Calculated properties

Formula; Symmetry; System; Functional; Remark; Result
the reaction CH3OH* → CH3O* + H* on N/Ti-terminated TiN(100); -; -; harmonic transition-state theory on optB88-vdW//rev-vdW-DF2; the same calculation in rev-vdW-DF2 missed its lab check on barriers; "log10 of the rate constant of the forward reaction in s⁻¹ at 200 °C 9.5; log10 of the rate constant of the forward reaction in s⁻¹ at 300 °C 10.0; log10 of the rate constant of the forward reaction in s⁻¹ at 400 °C 10.3; log10 of the reverse rate coefficient in s⁻¹ per surface site at 300 °C, for unit coverages of the reacting species 5.2; log10 of the reaction probability per gas-surface collision at 300 °C -0.2"
bulk LaF3; P-3c1; etch reaction LaF3(s) + 3 Hacac(g) → La(acac)3(g) + 3 HF(g); ωB97M-V//r2SCAN+rVV10; only r2SCAN+rVV10 has a lab check's verdict; overall energy of reaction per atom etched 3.75 eV